When CaPtO₃ (space group Cmcm) is calculated with r²SCAN shifted to the HSE06 gap, the refractive index in the long-wavelength limit is 2.39, the high-frequency dielectric constant is 5.70, the refractive index n (λ = 589 nm) is 2.49, the zero-frequency electronic birefringence Δn(0) is 0.198, the optical birefringence at 589 nm is 0.222 and the reciprocal dispersive power is 17.
We ran r²SCAN+U on FeV₃Sb₂(PO₄)₆ (space group P1) and found that its main component Vzz of the EFG tensor at Fe is 3.89 ×10²¹ V/m² and its asymmetry parameter of the electric field gradient at Fe is 0.15.
We ran r²SCAN+rVV10 on SrBr₂·6H₂O (space group P321) and found that its conduction-band effective mass is 0.43 m_0.
When LaMg11Ag (space group C2/m) is calculated with r²SCAN, the real part of the dielectric constant at a wavelength of 633 nm is -21 and the ε″(633 nm) is 18.